When wurtzite-type Al<sub>0.67</sub>Sc<sub>0.33</sub>N with yttrium substituted on 16.7% of the cation sites ((0001) film, -1% biaxial strain, Al<sub>24</sub>Sc<sub>16</sub>Y<sub>8</sub>N<sub>48</sub> SQS cell, homogeneous polarization switching via the h-BN-like structure) is calculated with LDA, the P<sub>s</sub> = ΔP/2 along the c axis is 92.9 μC/cm².
We ran PBEsol on Ga/Y co-substituted wurtzite AlN with cation-site fractions of 8.33% Ga and 8.33% Y (zero external stress, single Al<sub>40</sub>Ga<sub>4</sub>Y<sub>4</sub>N<sub>48</sub> SQS cell, concerted ferroelectric switching via layered hexagonal geometry) and found that its P<sub>s</sub> = ΔP/2 along the c axis is 127.2 μC/cm².
We ran LDA on wurtzite Al<sub>0.67</sub>Sc<sub>0.33</sub>N with Zn on 8.33% of the cation sites and O on 8.33% of the anion sites (zero external stress, single Al<sub>28</sub>Sc<sub>16</sub>Zn<sub>4</sub>N<sub>44</sub>O<sub>4</sub> SQS cell, concerted ferroelectric switching via layered hexagonal geometry) and found that its P<sub>s</sub> = ΔP/2 along the c axis is 97.9 μC/cm².
When wurtzite-type ZnS with magnesium substituted on 8.33% of the cation sites (zero external stress, single Zn<sub>44</sub>Mg<sub>4</sub>S<sub>48</sub> SQS cell, concerted ferroelectric switching via layered hexagonal geometry) is calculated with r2SCAN, the P<sub>s</sub> = ΔP/2 along the c axis is 62.8 μC/cm².
We ran r2SCAN+rVV10 on the noncentrosymmetric orthorhombic Pca2₁ polymorph of Hf<sub>0.5</sub>Zr<sub>0.5</sub>O<sub>2</sub> ((101) film, 0% biaxial strain, Hf<sub>16</sub>Zr<sub>16</sub>O<sub>64</sub> SQS cell, homogeneous polarization switching with polar and spacer layers interchanged) (remark: not checked against measurements) and found that its P<sub>s</sub> = ΔP/2 along the c axis is 53.8 μC/cm² and its out-of-plane spontaneous polarization is 38.8 μC/cm².
When wurtzite BeO with Mg on 8.33% of the cation sites (stress-free, one quasi-random Be44Mg4O48 cell, uniform polarization reversal through the layered hexagonal structure) is calculated with LDA, the P<sub>s</sub> = ΔP/2 along the c axis is 119.5 μC/cm².